Calculated properties

We ran HISS on LaPdCuZn in R3m (-3.6% biaxial strain in the (11-20) plane) and found that its average DOS within approximately ±0.2 eV of the Fermi level is 0.439 states/eV per atom, its ⟨v$_{F}$⟩ is 6.350 10⁵ m/s and its ⟨σ$_{∥}$⟩ (tension positive) is -5.179 GPa.
When Pb$_{2}$GeSn in No. 115 is calculated with GGA-PBEsol, the average DOS within approximately ±0.2 eV of the Fermi level is 0.203 states/eV per atom, the ⟨v$_{F}$⟩ is 6.899 10⁵ m/s, the VRH shear modulus G is 16.01 GPa, the VRH Young's modulus is 42.10 GPa, the elastic stiffness c11 is 62.36 GPa and the elastic stiffness c12 is 20.67 GPa.
We ran MS2 on Ta$_{3}$Rh in No. 223 and found that its average DOS within approximately ±0.2 eV of the Fermi level is 0.489 states/eV per atom.
When Ta$_{2}$Co$_{3}$Cu in No. 166 (+4.5% shear, axes [0001] and [1$\bar{1}$00]) is calculated with optB86b-vdW, the average DOS within approximately ±0.2 eV of the Fermi level is 1.081 states/eV per atom.
We ran HSE on SnPb$_{5}$Si$_{2}$ in No. 38 and found that its average DOS within approximately ±0.2 eV of the Fermi level is 0.140 states/eV per atom.
When Bi2Ir in Fm-3m is calculated with GGA-PBEsol, the average DOS within approximately ±0.2 eV of the Fermi level is 0.543 states/eV per atom, the ⟨v$_{F}$⟩ is 7.436 10⁵ m/s, the VRH shear modulus G is 35.65 GPa, the VRH Young's modulus is 96.73 GPa, the elastic stiffness c11 is 189.2 GPa and the elastic stiffness c12 is 74.26 GPa.
When Hf3Ti2In in Cmmm is calculated with GGA-PBEsol, the average DOS within approximately ±0.2 eV of the Fermi level is 1.227 states/eV per atom, the VRH shear modulus G is 45.65 GPa, the VRH Young's modulus is 120.4 GPa, the Poisson's ratio (Hill) is 0.319, the v$_{L}$ (polycrystal) is 4.051 km s⁻¹ and the transverse wave speed c$_{T}$ in a polycrystalline solid is 2.088 km s⁻¹.
We ran MVS on CsCl-type cobalt monosilicide in No. 221 (ε$_{biax}$ = -0.75% in the (001) plane) and found that its average DOS within approximately ±0.2 eV of the Fermi level is 0.665 states/eV per atom, its ⟨v$_{F}$⟩ is 2.417 10⁵ m/s, its spin polarisation near the Fermi level is -68.96 % and its largest local magnetic moment (spin contribution) is 0.780 μ_B.
We ran r²SCAN+SOC on TiAu$_{4}$ in No. 87 and found that its average DOS within approximately ±0.2 eV of the Fermi level is 0.625 states/eV per atom.
We ran DFT-LDA on InB$_{3}$P$_{2}$Sb$_{2}$ in No. 35 and found that its average DOS within approximately ±0.2 eV of the Fermi level is 0.408 states/eV per atom.
When AuPd$_{4}$ in No. 139 is calculated with r²SCAN+SOC, the average DOS within approximately ±0.2 eV of the Fermi level is 1.186 states/eV per atom.
We ran vdW-DF-cx on SrSc2In3 in P4/mmm (on the lattice of CaSc2In3) and found that its average DOS within approximately ±0.2 eV of the Fermi level is 0.697 states/eV per atom.
When InRhPdZn in F-43m is calculated with r²SCAN+rVV10, the average DOS within approximately ±0.2 eV of the Fermi level is 0.463 states/eV per atom and the ⟨v$_{F}$⟩ is 5.616 10⁵ m/s.
We ran HSE on NbIr2Cu in P4/mmm and found that its average DOS within approximately ±0.2 eV of the Fermi level is 0.167 states/eV per atom, its ⟨v$_{F}$⟩ is 7.024 10⁵ m/s, its VRH shear modulus G is 125.3 GPa, its VRH Young's modulus is 327.0 GPa, its elastic stiffness c11 is 398.9 GPa and its elastic stiffness c12 is 195.8 GPa.
When AgCu$_{5}$ in No. 155 (keeping the RhCu$_{5}$ lattice) is calculated with HSE12s+SOC, the average DOS within approximately ±0.2 eV of the Fermi level is 0.229 states/eV per atom.
When HfTiSi in No. 139 is calculated with r²SCAN+rVV10, the average DOS within approximately ±0.2 eV of the Fermi level is 0.827 states/eV per atom.